Calculated properties

formula  symmetry  measured  method  result
rocksalt gallium monoarsenide  Fm-3m, cubic  GaAs (F-43m): shear modulus 46.6 GPa, Young's modulus 119 GPa (single crystal)  PET-OMat-S (machine-learned potential)  isotropic shear modulus μ (Hill approximation) 18.96 GPa; E_VRH 51.45 GPa; energy relative to zinc blende 326.8 meV/atom
CdMgHg2STe3  Amm2, orthorhombic  -  PET-OMat-S (machine-learned potential)  isotropic shear modulus μ (Hill approximation) 13.49 GPa; E_VRH 36.01 GPa; frequency of the highest optical mode at Γ in the computed cell 320.4 cm^-1; E − E(Pm ordering) -1.443 meV/atom; νH 0.335; longitudinal sound speed in the polycrystalline material 3.026 km s⁻¹
Ga2AlP2As  P3m1  -  GFN1-xTB (tight binding)  isotropic shear modulus μ (Hill approximation) 35.61 GPa; E_VRH 90.39 GPa; second-order elastic constant C11 120.5 GPa; second-order elastic constant C12 42.61 GPa; second-order elastic constant C13 34.50 GPa; second-order elastic constant C33 123.4 GPa
CSi9  R3m  -  PET-OMAD-S (machine-learned potential)  isotropic shear modulus μ (Hill approximation) 53.13 GPa; E_VRH 134.8 GPa; second-order elastic constant C11 163.6 GPa; second-order elastic constant C12 58.98 GPa; second-order elastic constant C13 54.74 GPa; second-order elastic constant C33 215.8 GPa
BaSr2Hf3O9  P4/mmm, tetragonal  -  MACE-MPA-0+D3(BJ) (machine-learned potential)  isotropic shear modulus μ (Hill approximation) 101.2 GPa; E_VRH 252.7 GPa; second-order elastic constant C11 337.7 GPa; second-order elastic constant C12 84.25 GPa; second-order elastic constant C13 82.35 GPa; second-order elastic constant C33 336.8 GPa
GaScNAs  P3m1, trigonal  -  PET-MAD-S 1.6 (machine-learned potential)  isotropic shear modulus μ (Hill approximation) 41.00 GPa; E_VRH 107.3 GPa; second-order elastic constant C11 172.2 GPa; second-order elastic constant C12 79.42 GPa; second-order elastic constant C13 51.19 GPa; second-order elastic constant C33 141.8 GPa
Ba2LaNbO6  C2/m, monoclinic  -  PBEsol  isotropic shear modulus μ (Hill approximation) 42.91 GPa; E_VRH 116.0 GPa; νH 0.351; longitudinal sound speed in the polycrystalline material 5.439 km s⁻¹; vt (polycrystal) 2.603 km s⁻¹
Au3Pd5Sn8  Pm, monoclinic  -  MACE-MPA-0 (machine-learned potential)  isotropic shear modulus μ (Hill approximation) 22.01 GPa; E_VRH 60.71 GPa; νH 0.379; longitudinal sound speed in the polycrystalline material 3.390 km s⁻¹; vt (polycrystal) 1.496 km s⁻¹; θD from the mean sound velocity 179.8 K